crystal; case; method; remark; zero-point vibrational energy correction to the barrier height [eV]
otherwise clean silicon (001) surface with (2×1) terraces separated by rebonded SB steps; reaction CH3* + H* → CH4(g) (recombinative desorption) at two neighbouring rebonded atoms at a step's foot (Si-CH3 and Si-H), A = 4.73 nm² per surface cell; r2SCAN+rVV10; "a structure isn't fully relaxed; its electronic state is in doubt; the steps were kept buckled, though a level form with spins is lower in some methods"; -0.12